Simulation summary

ZrGeSi2O8 [C2/m], (001) plane strained biaxially by +1.6% by r²SCAN → theoretical E_g 3.52 eV
VFeP2S6 [C2] by rVV10 → average volume per atom 19.5 Å³/atom